## PbSiP2 in R3m, +1.6% biaxial strain in the (0001) plane, other dimensions held
optB88-vdW results
E_strain: 4.935 meV/atom
mean biaxial stress (tension positive): 1.740 GPa

## Hf3TiAl2C2 in P3m1
r2SCAN results
average volume per atom: 15.9 Å³ per atom

## chalcopyrite CuGaS2 in I-42d, +2.4% biaxial strain in the (100) plane
r2SCAN results
mean biaxial stress (tension positive): 2.397 GPa

## Ti4VCN4 in Immm
PBEsol results
average volume per atom: 9.2 Å³ per atom